Within DD-PBE0 on HSE06 geometries, Fe on Al's site in α-Al2O3 (R-3c) (charge +2, spin 3/2, about C3 symmetry, nucleus: Al with 6 O at 1.82 to 2.03 Å, 2.84 Å from the atom with the most spin, mean of 3 alike) is found to have a quadrupole coupling eQVzz/h of ²⁷Al of -3.04 MHz and a net spin on the atom (in its Voronoi cell) of 0.003 electrons.